DFT results

formula  symmetry  theory  calculated minimum direct energy gap [eV]
CaLa2Cu2O6  I4/mmm  r2SCAN  0.83